We ran r²SCAN+rVV10 on WO3 [R3c] and found that its magnetic moment is 0.00 Bohr magnetons per atom.
When ThMnI6 [R-3, No. 148] is calculated with r²SCAN+U, the largest local moment is 4.65 μ_B, the saturation magnetic polarisation Js is 0.00 T and the lowest energy among non-FM spin configurations, referenced to FM is -1 meV per magnetic atom.
When HgAcRbTe3 [Cmcm, No. 63] is calculated with DFT (r2SCAN), the density ρ is 6.14 g/cm^3, the E_hull (compound itself excluded from the hull) is -2 meV atom⁻¹ and the atomisation energy per atom is 3.18 eV atom⁻¹.
When SnAgSbTe3 [Imm2, No. 44] is calculated with r²SCAN+rVV10, the density ρ is 6.97 g/cm^3, the E_hull (compound itself excluded from the hull) is 22 meV atom⁻¹, the atomisation energy per atom is 2.98 eV atom⁻¹ and the density of states at the Fermi level is 0.10 per eV per atom.
When NaAs2F7 [Pnnm, No. 58] is calculated with r²SCAN+rVV10, the density ρ is 3.50 g/cm^3, the E_hull (compound itself excluded from the hull) is 24 meV atom⁻¹ and the atomisation energy per atom is 3.77 eV atom⁻¹.
When Cs2HgF4 [I4/mmm] is calculated with DFT (r2SCAN), the V/N is 22.4 Å³/atom.
When CaBF4Br [R3m, No. 160] is calculated with DFT (r2SCAN), the magnetic moment is 0.00 Bohr magnetons per atom.
When potassium strontium sulfate (K2Sr(SO4)2) [R-3m, No. 166] is calculated with DFT (r2SCAN), the high-frequency dielectric constant ε∞ (r2SCAN) is 2.49.
We ran r²SCAN+rVV10 on VLi3S4 [I-42m, No. 121] and found that its shear modulus is 12 GPa and its elastic modulus (E) is 31 GPa.
We ran DFT (r2SCAN) on silver bismuth telluride (AgBiTe2) [Fd-3m, No. 227] and found that its formation energy from the elements is -0.18 eV atom⁻¹.
When defect chalcopyrite Al2HgS4 is calculated with DFT (r2SCAN), the density ρ is 3.98 g/cm^3 and the E_hull (compound itself excluded from the hull) is -34 meV atom⁻¹. When it is measured, the density is 4.11 g/cm³ (tetragonal, chalcopyrite type, X-ray density).
When AlLa3 [Fm-3m, No. 225] is calculated with DFT (PBE), the magnetic moment is 0.00 Bohr magnetons per atom.
We ran DFT (r2SCAN) on Fe2ZnLiO4 [I-4m2, No. 119] and found that its formation energy from the elements is -1.65 eV atom⁻¹.
When Ga2Zn2CuV [C2/m, No. 12] is calculated with DFT (r2SCAN), the V/N is 14.2 Å³/atom.
We ran r²SCAN+D4 on Lu2Te3 [Fddd] and found that its formation energy from the elements is -1.56 eV atom⁻¹.
We ran r²SCAN+rVV10 on CaV2O5 [Cmcm] and found that its largest local moment is 0.69 μ_B, its saturation magnetic polarisation Js is 0.00 T and its lowest energy among non-FM spin configurations, referenced to FM is -9 meV per magnetic atom.